DFT results

## hexagonal MoMgN2 (space group No. 194), under biaxial strain of +1.6% in the (11-20) plane
DFT-HSE06 results
computed min. direct gap: 2.326 eV

## Mg6Bi2N (space group Fm-3m)
DFT-HSE06 results
formation energy per atom: -0.34 eV atom⁻¹

## tetragonal AuK5O2Te (space group No. 123)
mBJ results
conduction-band effective mass: 1.13 m₀

## tetragonal InCuMg2S4 (space group No. 121)
PET-OMat-S (machine-learned potential) results
c44: 31.72 GPa
Poisson's ratio (Voigt–Reuss–Hill average): 0.333
longitudinal sound velocity v_l (polycrystalline): 5.210 km/s
aggregate shear-wave velocity V_S: 2.606 km/s
θ_D^el: 308.8 K

## orthorhombic RuSi (space group No. 63), same cell size and shape as PtSi
DFT-r2SCAN results
mean nearest-neighbour distance: 2.349 Å
average distance from the Ru site to its 5 nearest neighbors: 2.483 Å

## Na2PtF6 (space group Fm-3m)
DFT-PBEsol results
remark: without LO-TO splitting
highest-frequency Γ mode without LO–TO splitting: 598 1/cm

## Ta2VC (space group P63/mmc)
DFT-HSE06 results
remark: without LO-TO splitting
highest-frequency Γ mode without LO–TO splitting: 684 1/cm

## TaCuGe (space group P63/mmc)
PET-OMat-S (machine-learned potential) results
formation energy per atom: 0.00 eV atom⁻¹

## tetragonal AlCa2Sr (space group No. 123)
PET-OMat-S (machine-learned potential) results
formation energy per atom: -0.08 eV atom⁻¹

## trigonal Co3Fe2Si (space group No. 164)
DFT-HSE06 results
frequency of the lowest Γ-point optical mode (negative values denote imaginary frequencies): 207.6 1/cm

## tetragonal IrMoGeSi (space group No. 99)
DFT-r2SCAN results
formation energy per atom: -0.09 eV atom⁻¹

## orthorhombic Sc2S2Se (space group No. 71)
DFT-r2SCAN results
V/N: 22.8 A^3/atom

## triclinic Hg2SiSeS3 (space group No. 1)
PET-OMAD-S (machine-learned potential) results
V/N: 23.2 A^3/atom

## trigonal ordered Sr0.5Ca0.5AuP (space group No. 164)
DFT-r2SCAN results
computed band gap: 0.00 eV

## orthorhombic MoNb2Zr (space group No. 65)
DFT-r2SCAN results
DOS within ~0.4 eV of E_F: 1.119 states/eV per atom
highest zone-center phonon frequency of the computed cell: 231.2 1/cm

## tetragonal ordered RbMgP0.5Sb0.5 (space group No. 99)
DFT-PBEsol results
θ_D^el: 231.8 K